DFT results

compound; symmetry; case; theory; remark; result
tetragonal (P42/nmc) ZrO2 with uncompensated vacancies on 1.56% of the O sites; -; clamped to the polar phase's (111) plane at +2% biaxial strain, in its own lowest orientation, Zr32O63 cell; DFT-PBEsol; not checked against measurements; "shortest edge of the pseudocubic cell 5.102 Å; middle edge of the pseudocubic cell 5.102 Å; longest edge of the pseudocubic cell 5.220 Å"
a-InGaZnO4 at a low density of 5.53 g/cm³; -; "In atom (with a share of the trapped electrons; neighbours O at 2.10, 2.15, 2.18, 2.47 and 2.50 Å; nearest metal Zn at 2.94 Å; 4.96 Å from the defect) at interstitial H (charge -1; as a hydroxyl; nearest metals Zn at 2.5 Å, Ga at 2.6 Å, In at 2.7 Å, Zn at 2.8 Å and Ga at 3.0 Å)"; HSE06 ΔSCF on r2SCAN geometries; "not checked against measurements; a learned potential made the glass; the structure isn't a minimum in HSE06; metals trap two of the electrons, and in HSE06 such forms are almost never as stable as charge +1; includes a lasting rearrangement of the glass; without the cell's charged background, about 0.2 eV higher per unit of positive charge"; core-level In 3d binding-energy shift (relative to its element's mean in the defect-free film) -0.08 eV
a shorted capacitor of tetragonal (P4mm) BaTiO3 (001) between Cr(001) electrodes; -; 17 cation planes thick, ending in TiO2, bcc Cr strained to fit the film, abrupt single-domain model, planes counted from the interface that the polarization points away from; r2SCAN+rVV10; not checked against measurements; "density of states at the Fermi level in cation plane 1 0.46 per eV per cation; density of states at the Fermi level in cation plane 2 0.0077 per eV per cation; density of states at the Fermi level in cation plane 3 0.020 per eV per cation; density of states at the Fermi level in cation plane 4 0.00040 per eV per cation; density of states at the Fermi level in cation plane 5 0.0015 per eV per cation; density of states at the Fermi level in cation plane 6 2.2e-05 per eV per cation"
cyclo[C(CH2CH3)CHCH(O)CHCHCH]* → cyclo[C(CHCH3)CHCH(O)CHCHCH]* + H* on Mo(111); -; -; rev-vdW-DF2; -; "C-H distance in the transition state (breaking bond) 1.59 Å; magnitude of the transition state's imaginary frequency (rigid slab) 781 cm-1; net Bader charge on the adsorbate in the transition state -1.79 e; zero-point correction to the forward barrier -0.11 eV"
H–Si(110) (every top-layer Si singly H-terminated); -; reaction aniline → NHPh* + H* (by N-H scission, opening one of the surface's Si-Si bonds), in-plane cell area 1.25 nm²; rev-vdW-DF2//r2SCAN+rVV10; r2SCAN+rVV10 missed its lab check on barriers; "activation barrier (from the adsorbed state) 1.51 eV; transition-state energy (relative to the separated reactants) 1.03 eV"
amorphous Si3N4 surface with 4.3 NH2 nm⁻² and 4.3 NH nm⁻²; -; "RuO4 adsorbed on a full inhibitor layer of acetylacetone (enol) (bound by Hacac + NH2* → C5H7O2* + NH3; 3.4 per nm²), less one molecule per cell,, in-plane cell area 1.16 nm²"; HSE06-D3(BJ)//r2SCAN+rVV10; "not checked against measurements; one patch of a glass that a learned potential made; the slab has a lower form"; molecular adsorption energy (negative if bound) -0.49 eV
W; Im-3m; vacancy of W, in the lowest form on its migration path; RPBE; the same calculation in PBEsol missed its lab check; isotropic principal value of the elastic dipole (positive if it expands the crystal) -9.9 eV
amorphous SiO2 film surface with an areal OH density of 4.1/nm²; -; "reaction O-H* + Ru(dmbd)(CO)3 → O-Ru(CO)3(dmbd·H)* (Ru(dmbd)(CO)3 = tricarbonyl(2,3-dimethylbutadiene)ruthenium) at a full inhibitor layer of (dimethylamino)trimethylsilane (bound by SiMe3(NMe2) + H* → SiC3H9* + C2H7N; 2.8 per nm²), in-plane cell area 1.45 nm²"; ωB97M-V//r2SCAN+rVV10; "not checked against measurements; a higher saddle may lie on the way; one patch of a glass that a learned potential made; the slab has a lower form"; "transition-state energy (relative to the separated reactants) 2.95 eV; activation barrier (from the adsorbed state) 3.59 eV"
indium phosphide InP; -; Re_In, charge state q = 0; DFT (r2SCAN); -; on-site force constant of Re (in any direction) 21.2 eV/Å²
CF3COOH on θ-TaN(0001), clean Ta-terminated slab; -; undissociated, 1.12 molecules/nm²; r2SCAN+rVV10; "the surface is metastable, as it has a lower form; at best metastable, as a reacted form is lower in r2SCAN+rVV10"; "shortest bond from adsorbate O to surface Ta 2.12 Å; shortest bond from adsorbate C to surface Ta 2.18 Å; largest change in C-O bond length on adsorption 0.286 Å; largest change in C-C bond length on adsorption -0.033 Å; largest change in C-F bond length on adsorption 0.020 Å"
NiCp2 adsorbed on bare Ir(111); -; undissociated, 0.98 molecules/nm²; r2SCAN+rVV10; partly dissociated, with a bond stretched by over 18%; "deformation energy of the surface 0.41 eV; deformation energy of the adsorbate 4.41 eV; interaction energy of the deformed adsorbate and surface -7.51 eV; nonlocal dispersion term of the adsorption energy -1.18 eV"
isolated neutral Co–Os atom pair; -; lowest-energy electronic solution found, interaction potential in units of the bare nucleus–nucleus Coulomb energy; scalar-relativistic r2SCAN; not checked against measurements; "screening function (0.35 Å apart) 0.0870; screening function (0.4 Å apart) 0.0671; screening function (0.45 Å apart) 0.0527; screening function (0.5 Å apart) 0.0420; screening function (0.6 Å apart) 0.0270; screening function (0.7 Å apart) 0.0170"
product complex of the gas-phase reaction CoCp(CO)2 + C6H5OH → Co(OC6H5)(CO)2 + CpH; -; "singlet; second reactant: a molecular model of a phenolic hydroxyl; surface modeled: an oxidised carbon mask, or a resist"; r2SCAN-D4//ωB97X-D3(BJ); not checked against measurements; enthalpy at 298 K relative to the separated reactants 92.8 kJ/mol
the gas-phase dissociative ionization e⁻ + SH(NEt2) → SH + NEt2⁺ (rearranged) + 2 e⁻; -; -; B2GP-PLYP-D3(BJ)//ωB97X-D3(BJ); not checked against measurements; thermochemical threshold energy at 0 K 7.50 eV
single Re atom on free-standing monolayer 1H-MoS2 with one S of the top layer substituted by O; -; adsorbed from above; r2SCAN+rVV10; -; "Bader charge of Re 0.68 e; Hirshfeld moment of Re 0.70 μB; net spin moment 1 μB; shortest Re-O distance 2.03 Å; shortest Re-S distance 2.21 Å; shortest Re-Mo distance 2.64 Å"
gas-phase dissociation Ru(allyl)Cl(CO)3 → Ru(allyl)Cl(CO)2 + CO; -; -; B2GP-PLYP-D3(BJ)//ωB97X-D3(BJ); not checked against measurements; bond dissociation energy at 0 K 1.61 eV